Simulation summary

Q: What does r²SCAN+rVV10 give for Ba1 Ca1 Te2 in R$\bar{3}$m?
A: The incompressibility is 37 GPa.

Q: What does r²SCAN+rVV10 give for Bi1 Hg1 K1 Se3 in P2$_1$/m?
A: The hull distance is 43 meV/atom, the cohesive energy (E$_{coh}$) is 2.71 eV/atom, the ρ is 6.26 g/cc and the SOC-corrected formation energy is -0.619 eV/atom.

Q: What does r²SCAN give for Ca2 Li1 Pu1 S4 in P2/m?
A: The formation energy is -2.16 eV/atom.

Q: What does r²SCAN + SOC give for C$_{12}$H$_8$CaN$_2$O$_6$ in P2$_1$/c?
A: The spin-splitting energy ΔE (VB) is 0.00 meV, the VB spin-splitting coefficient α is 0.00 eV Å, the SOC-induced conduction-band spin splitting is 0.00 meV and the spin-splitting strength α in the conduction band is 0.00 eV Å.

Q: What does r²SCAN give for Ta2NiIr in I4/mmm?
A: The abs. cross section per particle volume (small sphere in water, 400–700 nm) is 12 μm²/μm³ and the abs. cross section per particle volume (small sphere in water, 700–1350 nm) is 4.3 μm²/μm³.

Q: What does r²SCAN give for Al1 C1 N1 Zr3 in P$\bar{3}$m1?
A: The incompressibility is 161 GPa.

Q: What does r²SCAN give for Cs1 O8 Pt1 S2 in P$\bar{1}$?
A: The effective mass of holes at 5° to the a-axis is 2.1 mₑ and the m$_h$* (12° from b*) is 15 mₑ.

Task: estimate the HSE result for Br2 Cl1 Mn1 Rb1 in R$\bar{3}$m.
Answer: computed E$_{gap}$ 4.64 eV

Q: What does r²SCAN+U give for Ca5 O6 V1 in C2/m?
A: The mean Bader atomic volume of calcium is 11.3 Å3, the mean Bader atomic volume of vanadium is 11.2 Å3 and the mean Bader atomic volume of oxygen is 14.8 Å3.

Task: estimate the r²SCAN result for MnP-type MoAs in Pnma.
Answer: ρλ along the worst axis 27.4 ×10⁻¹⁶ Ω m²

Task: estimate the r²SCAN+rVV10 result for C$_9$H$_{14}$Br$_2$O$_2$ in P$\bar{1}$.
Answer: number of electrons in occupied 4p states per Br atom 5.1 and DOS-weighted average of E − E$_{VBM}$ over occupied Br 4p states -1.32 eV

Q: What does r²SCAN give for Al6 Fe5 Rh1 in Cmmm (remark: metallic, and in good metals electrons carry most of the heat)?
A: The B/G ratio is 1.65, the longitudinal sound velocity is 6.72 km/s, the transverse speed of sound is 3.89 km/s, the average elastic wave velocity v$_m$ is 4.32 km/s, the T$_{Debye}$ is 551 K and the κ$_L$,min is 1.5 W/m·K.